{"compound": "tetragonal intermetallic CdPb", "space_group": "P4/mmm", "method": "DFT-r2SCAN", "mean atomic volume [Å³ per atom]": 26.9}
{"compound": "rhombohedral sodium indium selenide (NaInSe2)", "space_group": "R-3m", "system": "P = 4 GPa", "method": "DFT-PBEsol", "ΔV/V_0 [%]": -7.715}